Computed values

Formula	Case	Theory	Saddle-point distance R(N···H) of the bond formed in the reaction [angstrom]	Saddle-point distance R(Si···H) of the bond broken in the reaction [angstrom]	TS imaginary frequency (lower bound) [cm^-1]
α-cristobalite SiO2(101) with 4.9 single silanols per nm²	reaction O-SiH2(NHtBu)* + NH2 → O-SiH(NHtBu)* + NH3 (hydrogen abstraction by a radical; following O-H* + SiH2(NHtBu)2 → O-SiH2(NHtBu)* + tBuNH2; the grafted Si is bonded to one O of the surface), 1.63 nm² cell	r²SCAN+rVV10	1.59	1.57	374